DFT results

r²SCAN+rVV10 run on (N2H6)(BF4)2 (P-1) finished: 44 component of the elastic stiffness tensor in Voigt notation = 13.1 GPa, 55 component of the elastic stiffness tensor in Voigt notation = 17.6 GPa, 66 component of the elastic stiffness tensor in Voigt notation = 17.7 GPa, 14 component of the elastic stiffness tensor in Voigt notation = 7.5 GPa, 15 component of the elastic stiffness tensor in Voigt notation = 3.2 GPa, 16 component of the elastic stiffness tensor in Voigt notation = 4.9 GPa
r²SCAN run on LaNi2Cu (R3m) finished: interband contribution to ε2 at 0.5 eV = 55, interband contribution to ε2 at 0.75 eV = 52, interband contribution to ε2 at 1 eV = 28, interband contribution to ε2 at 1.25 eV = 23, interband contribution to ε2 at 1.5 eV = 22, interband contribution to ε2 at 2 eV = 20
r²SCAN run on V12PtSn3 (Pmmm, No. 47) finished: V 3d electron count per atom (filled states) = 4.0, occupied V 3d band center relative to the Fermi level = -1.53 eV, Pt 5d electron count per atom (filled states) = 8.8, occupied Pt 5d band center relative to the Fermi level = -4.48 eV, Sn 5s electron count per atom (filled states) = 1.3, occupied Sn 5s band center relative to the Fermi level = -8.65 eV
r²SCAN run on Sc3Co4Ga2 (C2/m, No. 12) finished: average Sc Bader charge = 1.52 e, average Co Bader charge = -0.86 e, average Ga Bader charge = -0.57 e